Calculated properties

According to r2SCAN, Se substituting for Si on the film side of the interface between Si and amorphous Ti0.50Si0.50 (sample 24, site 10, coordinated by 5 Ti and 4 Si) has an added volume ΔV from the dopant of 4.73 Å3, an E_res after dopant removal of 0.00048 eV and an unsigned residual change in volume following dopant removal of 0.079 Å3.

At the the mean of r²SCAN and BEEF-vdW level, O2 on clean K(110) (remark: a saddle wasn't confirmed; may be unconverged) shows a work function of the surface without the incoming O2 of 2.46 eV.